Task: estimate the LC-ωPBE-D3(BJ)/SMD//B3LYP-D4 result for the aqueous cleavage of the Ge-O bond of GeH2(GeH3)-OH (a cluster model of germanium) by water (3 further explicit waters, in pure water, associative path) (remark: this method missed its lab check; in ωB97M-V/SMD it lies below a neighboring minimum, so is no barrier from that side).
Answer: ΔG_TS1 vs. isolated reactants (Ge–O bond making plus 2 H transfers, T = 25 °C) 96.1 kJ/mol and Gibbs energy change from the separated reactants to transition state 2 (Ge–O bond scission accompanied by 2 hydrogen transfers) at 25 °C 97.5 kJ/mol

Q: What does r2SCAN-D4/SMD//B3LYP-D4 give for Ta–N bond cleavage in TaO(OH)2-NHTaO(OH)2 (a cluster model of an oxidized tantalum nitride surface) by HF2⁻ in aqueous solution (3 further explicit waters, etchant at 1 mol/L, a path on which the metal first binds the new group) (remark: this method missed its lab check; includes the metal's uptake of water; the metal may hold too few waters; forms with a further bridge, which can be much lower, were left out)?
A: The ΔG_TS1 relative to the sum of the isolated reactants (Ta–F bond making, T = 25 °C) is -101.8 kJ/mol, the Gibbs free energy of the first intermediate (bond intact, new non-water ligand on the metal) relative to the separated reactants at 25 °C is -159.4 kJ/mol, the ΔG‡ of TS2 (Ta–F bond making with H transfer, 25 °C) measured from the separated reactants is -121.1 kJ/mol, the Gibbs energy of the 2nd intermediate with respect to the infinitely separated reactants at 25 °C (bond retained, new group other than water coordinated to the metal) is -179.8 kJ/mol and the ΔG(TS3, Ta–N cleavage) vs. separated reactants at 25 °C is -137.1 kJ/mol.

Task: estimate the ωB97M-V/SMD//B3LYP-D4 result for the aqueous oxidation of the Si-Si bond of Si(SiH3)2F-SiH3 (a cluster model of silicon) by ClO⁻ (3 further explicit waters, etchant at 1 mol/L, multistep oxidation) (remark: this method missed its lab check; no saddle was found, so a constrained structure stands in for it).
Answer: ΔG_TS1 relative to the sum of the isolated reactants (Si–O bond making, T = 25 °C) 33.6 kJ/mol

Q: What does ωB97M-V/C-PCM//B3LYP-D4 give for the wet-etch step in which aqueous OH⁻ with N(CH3)4⁺ cleaves the Ge-Ge bond of Ge(GeH3)2(OH)-GeH3 (cluster model of Ge) (3 further explicit waters, etchant at 1 mol/L, its parts already together, direct path with no adduct) (remark: this method missed its lab check; no saddle was found, so a constrained structure stands in for it)?
A: The ΔG(TS1) vs. separated reactants (Ge-O forms, Ge-Ge breaks, 25 °C) is 76.4 kJ/mol.

Q: What does ωB97M-V/C-PCM//B3LYP-D4 give for OH⁻-induced Ge–Ge cleavage of GeH2(GeH3)-GeH3 in water (cluster model for Ge) (1 further explicit water, etchant at 1 mol/L, direct path with no adduct) (remark: this method missed its lab check; no saddle was found, so a constrained structure stands in for it; with so few waters the separated reactants lie too high, so the etchant seems too reactive)?
A: The ΔG(TS1) vs. separated reactants (Ge-O forms, Ge-Ge breaks, 25 °C) is 45.4 kJ/mol.

Task: estimate the PBE0-D3(BJ)/SMD//B3LYP-D4 result for the cleavage of the Si–H bond in the Si(GeH3)3–H cluster model of SiGe by NH2O⁻ in aqueous solution (3 further explicit waters, etchant at 1 mol/L, associative path) (remark: this method missed its lab check; the vibrations don't confirm a saddle).
Answer: ΔG_TS1 relative to the sum of the isolated reactants (Si–O bond making, T = 25 °C) 38.6 kJ/mol

Q: What does PBE0-D3(BJ)/SMD//B3LYP-D4 give for F⁻ attack on the Si-Si bond of SiH3-SiH3 in aqueous solution (silicon cluster model) (1 further explicit water, etchant at 1 mol/L, associative path) (remark: this method missed its lab check; in ωB97M-V/SMD it lies below a neighboring minimum, so is no barrier from that side; with so few waters the separated reactants lie too high, so the etchant seems too reactive)?
A: The ΔG_TS1 relative to the sum of the isolated reactants (Si–F bond making, T = 25 °C) is 24.1 kJ/mol.

Task: estimate the ωB97M-V/C-PCM//B3LYP-D4 result for aqueous Si-O scission with OH⁻ as the etching species (SiF3-OSiH3 cluster for SiO2) (6 further explicit waters, etchant at 1 mol/L, associative path) (remark: this method missed its lab check; no saddle was found, so a constrained structure stands in for it).
Answer: G(TS1) − G(separated reactants) for Si–O bond formation with H transfer at 25 °C 33.5 kJ/mol

Task: estimate the r2SCAN-D4/SMD//B3LYP-D4 result for the aqueous cleavage of the Si-Si bond of Si(SiH3)2F-SiH3 (a cluster model of silicon) by OH⁻ with N(CH3)4⁺ (3 further explicit waters, etchant at 1 mol/L, its parts already together, associative path) (remark: this method missed its lab check; in ωB97M-V/SMD it lies below a neighboring minimum, so is no barrier from that side; a structure keeps a stray imaginary mode).
Answer: G(TS1) − G(separated reactants) for Si–O bond formation with H transfer at 25 °C 17.4 kJ/mol

Q: What does r2SCAN-D4/SMD//B3LYP-D4 give for the oxidation of the Si-C bond in Si(OH)2F-CH3 (a low-k organosilicate cluster model) by peroxyacetic acid in aqueous solution (3 further explicit waters, etchant at 1 mol/L, multistep oxidation) (remark: this method missed its lab check; in ωB97M-V/SMD it lies below a neighboring minimum, so is no barrier from that side)?
A: The G(TS1) − G(separated reactants) for Si–O bond formation with H transfer at 25 °C is 53.4 kJ/mol.

Task: estimate the DLPNO-CCSD(T)/CBS//B3LYP-D4 plus ωB97M-V/SMD solvation result for aqueous Ge-Si scission with OH⁻ as the etching species (GeH2(SiH3)-SiH3 cluster for SiGe) (no further explicit waters, etchant at 1 mol/L, direct path with no adduct) (remark: this method missed its lab check; no saddle was found, so a constrained structure stands in for it; with so few waters the separated reactants lie too high, so the etchant seems too reactive).
Answer: Gibbs free energy of the first transition state (Ge-O bond formation and Ge-Si bond cleavage) relative to the separated reactants at 25 °C 76.4 kJ/mol

Q: What does LC-ωPBE-D3(BJ)/SMD//B3LYP-D4 give for the aqueous cleavage of the Si-B bond of SiF3-BH3⁻ (a cluster model of boron-doped silicon) by HF (3 further explicit waters, etchant at 1 mol/L, associative path) (remark: this method missed its lab check; in ωB97M-V/SMD it lies below a neighboring minimum, so is no barrier from that side)?
A: The G(TS1) − G(separated reactants) for Si–F bond formation with H transfer at 25 °C is 79.0 kJ/mol.

Q: What does ωB97M-V/SMD//B3LYP-D4 give for Cd–S bond oxidation in Cd(OH)(H2O)2-SH (CdS cluster model) by aqueous Br2 (3 further explicit waters, etchant at 1 mol/L, multistep oxidation) (remark: this method missed its lab check; no saddle was found, so a constrained structure stands in for it; includes the metal's uptake of water; the metal may hold too few waters)?
A: The ΔG_TS1 relative to the sum of the isolated reactants (S–Br bond making, T = 25 °C) is 10.4 kJ/mol.

Q: What does ωB97M-V/SMD//B3LYP-D4 give for the aqueous-phase Si-O bond breaking of the silylated oxide or low-k film cluster model Si(OH)3-OSi(CH3)3 by H3PO4 (3 further explicit waters, etchant at 1 mol/L, associative path) (remark: this method missed its lab check; in ωB97M-V/SMD it lies below a neighboring minimum, so is no barrier from that side)?
A: The ΔG_TS1 relative to the sum of the isolated reactants (Si–O bond making, T = 25 °C) is 61.5 kJ/mol and the ΔG(TS5, Si-O breaking) at 25 °C relative to separated reactants is 69.9 kJ/mol.

Task: estimate the ωB97M-V/C-PCM//B3LYP-D4 result for the aqueous oxidation of the Ge-Sn bond of Ge(OH)3-SnH3 (a cluster model of GeSn) by peracetic acid (3 further explicit waters, etchant at 1 mol/L, multistep oxidation) (remark: this method missed its lab check; a structure keeps a stray imaginary mode).
Answer: ΔG_TS1 relative to the sum of the isolated reactants (Ge–O bond making, T = 25 °C) 82.1 kJ/mol

Task: estimate the ωB97M-V/C-PCM//B3LYP-D4 result for the Si(OSiH3)(SiH3)2-SiH3 + OH⁻ reaction in water (Si-Si cleavage, cluster model of Si under native SiO_x) (3 further explicit waters, etchant at 1 mol/L, associative path) (remark: this method missed its lab check).
Answer: G(TS1) − G(separated reactants) for Si–O bond formation with H transfer at 25 °C 30.7 kJ/mol and free energy of the Si–Si cleavage transition state TS2 at 25 °C relative to the reactants at infinite separation 13.7 kJ/mol

Task: estimate the ωB97M-V/C-PCM//B3LYP-D4 result for Ga–O bond cleavage by H3PO4 in the gallium silicate cluster model Ga(OH)2(H2O)-OSi(OH)3 in aqueous solution (3 further explicit waters, etchant at 1 mol/L, a path on which the metal first binds the new group) (remark: this method missed its lab check; in ωB97M-V/SMD it lies below a neighboring minimum, so is no barrier from that side; includes the metal's uptake of water; the metal may hold too few waters; forms with a further bridge, which can be much lower, were left out).
Answer: G(TS1) − G(separated reactants) for Ga–O bond formation with H transfer at 25 °C 4.6 kJ/mol and G_rel of the 3rd TS (H transfer, T = 25 °C, zero at separated reactants) -36.6 kJ/mol